DFT results

PBE+D3(BJ) predicts that W$_3$ZrS$_4$Se$_4$ (P$\bar{6}$m2, #187) (+1.2% biaxial strain in the (0001) plane) has a relative change in the (0001) interplanar spacing of -0.523 %.

DFT-PBEsol gives pyrargyrite Ag$_3$SbS$_3$ (-0.8% biaxial strain in the (0001) plane) a relative change in the (0001) interplanar spacing of 1.403 %.

DFT (LDA) predicts that ordered Ge$_{0.125}$Si$_{0.875}$ (R3m, #160) (+1% biaxial strain in the (0001) plane) has a relative change in the (0001) interplanar spacing of -0.453 %.

DFT-PBEsol predicts that MgCd$_3$Hg$_3$Te$_7$ (R3m, #160) (+2% biaxial strain in the (0001) plane) has a relative change in the (0001) interplanar spacing of -1.655 %.

PBE+D3(BJ) gives ordered W$_{0.75}$Mo$_{0.25}$Se$_2$ (P$\bar{6}$m2, #187) (+0.5% biaxial strain in the (0001) plane) a relative change in the (0001) interplanar spacing of -0.193 %.

DFT-PBEsol gives YInGa$_2$O$_6$ (P$\bar{3}$m1, #164) (+3% biaxial strain in the (0001) plane) a relative change in the (0001) interplanar spacing of -3.326 %.

PBE+D3(BJ) gives W3NbS8 (P-6m2) (+1.5% biaxial strain in the (0001) plane) a relative change in the (0001) interplanar spacing of -0.414 %.

DFT-PBE gives ordered GaAs$_{0.5}$Sb$_{0.5}$ (P3m1, #156) (+1% biaxial strain in the (0001) plane) a relative change in the (0001) interplanar spacing of -0.349 %.

DFT-PBEsol gives ScCu$_2$GaO$_4$ (P312, #149) (+1.5% biaxial strain in the (0001) plane) a relative change in the (0001) interplanar spacing of -0.781 %.

PBE+D3(BJ) predicts that ordered GaTe$_{0.25}$Se$_{0.25}$S$_{0.5}$ (P3m1, #156) (-3% biaxial strain in the (0001) plane) has a relative change in the (0001) interplanar spacing of 1.659 %.

DFT-PBEsol gives InGaNSb (P3m1, #156) (+3% biaxial strain in the (0001) plane) a relative change in the (0001) interplanar spacing of -1.798 %.

DFT-PBEsol gives WN (P63/mmc) (-1.5% biaxial strain in the (0001) plane) a relative change in the (0001) interplanar spacing of 0.872 %.

DFT-PBEsol predicts that Hf$_2$CN (R$\bar{3}$m, #166) (-1% biaxial strain in the (0001) plane) has a relative change in the (0001) interplanar spacing of 0.608 %.

DFT-r2SCAN gives PtHgIn (P3m1) (-1.2% biaxial strain in the (0001) plane) a relative change in the (0001) interplanar spacing of 1.459 %.

DFT-PBEsol predicts that ordered W$_{0.8}$Mo$_{0.2}$ (R$\bar{3}$m, #166) (+1% biaxial strain in the (0001) plane) has a relative change in the (0001) interplanar spacing of -0.826 %.

r²SCAN+rVV10 predicts that GeBiSb3Te7 (P3m1) (-1.5% biaxial strain in the (0001) plane) has a relative change in the (0001) interplanar spacing of 1.692 %.

PBE+D3(BJ) predicts that the molybdenum rhenium sulfide Mo3ReS8 (#187) (-1.5% isotropic strain within the (0001) plane) has a relative change in the (0001) interplanar spacing of 0.845 %.

DFT-r2SCAN predicts that WMo$_2$ (P$\bar{3}$m1, #164) (+3.6% biaxial strain in the (0001) plane) has a relative change in the (0001) interplanar spacing of -2.854 %.

DFT-PBE predicts that MgZn3Se4 (P3m1) (+1.5% biaxial strain in the (0001) plane) has a relative change in the (0001) interplanar spacing of -0.936 %.

DFT-PBEsol gives Zr3TiN4 (R-3m) (-3% biaxial strain in the (0001) plane) a relative change in the (0001) interplanar spacing of 2.515 %.

DFT-PBE gives NiAs-type BaO (P6$_3$/mmc, #194) (+1% biaxial strain in the (0001) plane) a relative change in the (0001) interplanar spacing of -0.353 %.

DFT-PBE gives YLuO$_3$ (P3m1, #156) (+1.2% biaxial strain in the (0001) plane) a relative change in the (0001) interplanar spacing of -1.269 %.

DFT-PBEsol predicts that Co$_2$NiSi$_6$ (P$\bar{3}$m1, #164) (-2.4% biaxial strain in the (0001) plane) has a relative change in the (0001) interplanar spacing of 2.104 %.

DFT-PBEsol predicts that ZrMoN$_2$ (P$\bar{3}$m1, #164) (+1.5% biaxial strain in the (0001) plane) has a relative change in the (0001) interplanar spacing of -0.824 %.